First-principles data

At the r²SCAN+rVV10 level, MoCl5 adsorbed on Si0.5Ge0.5(100), with OH on each dimer's Si and H on its Ge, on alternate sides of the row (coverage 0.82 per nm², intact) (remark: the gap nearly closes, so it's sensitive to the cell and method; one random arrangement of the alloy) shows a shortest bond from adsorbate Mo to surface H of 1.96 Å, a shortest hydrogen bond (O-H···Cl, from the surface's H to the acceptor) of 2.20 Å and a largest change in Mo-Cl bond length on adsorption of 0.169 Å.